Calculations on the etch step (*O)SiF3 + CHF3(g) → *OCHF2 + SiF4(g) (CHF3 breaking the last Si-O back bond; once the site has reacted with 2 HF) on α-cristobalite SiO2(101) slab terminated with F at an areal density of 4.9 nm⁻² (1.63 nm² cell) with transition-state theory on RPBE//r2SCAN+rVV10 (remark: r2SCAN+rVV10 missed its lab check on barriers) yield a log10 of the rate of crossing the barrier in s⁻¹ (from the gas at 1 Torr, per free site, 25 °C) of -54.9, a log10 of the rate of crossing the barrier in s⁻¹ (from the gas at 1 Torr, per free site, 250 °C) of -31.0 and a log10 of the rate of crossing the barrier in s⁻¹ (from the gas at 1 Torr, per free site, 600 °C) of -18.1.